{"compound": "H2O adsorbed on amorphous HfO2 with 6.7 F per nm²", "system": "coverage 0.84 per nm², intact", "method": "RPA+rSE@PBEsol//r2SCAN+rVV10", "remark": "not checked against measurements; one small patch, and a learned potential made the glass; the surface is metastable, as it has a lower form; a bond of the surface opens", "adsorbate binding energy E_b (more negative = stronger binding) [eV]": -1.26}
{"compound": "W(CO)6/a-Si3N4 (4.3 NH2 nm⁻², 4.3 NH nm⁻²)", "system": "adsorbed without dissociation, 0.86/nm²", "method": "RPBE-D3//r2SCAN+rVV10", "remark": "not checked against measurements; one small patch, and a learned potential made the glass; the surface is metastable, as it has a lower form; at best metastable, as a reacted form is lower in r2SCAN+rVV10", "adsorbate binding energy E_b (more negative = stronger binding) [eV]": -0.61}
{"compound": "AlH3(NEtMe2) adsorbed on α-cristobalite SiO2(101) with 4.9 single silanols per nm²", "system": "adsorbed without dissociation, 0.61/nm²", "method": "RPBE-D3//r2SCAN+rVV10", "remark": "the same calculation in r2SCAN+rVV10 missed its lab check", "adsorbate binding energy E_b (more negative = stronger binding) [eV]": -0.69}
{"compound": "MoCl5(ads) on bare cubic-phase TaN(100), distorted", "system": "adsorbed without dissociation, 0.65/nm²", "method": "r2SCAN+rVV10", "remark": "this method missed its lab check; the thin slab distorts; the surface is metastable, as it has a lower form", "adsorbate binding energy E_b (more negative = stronger binding) [eV]": -7.94}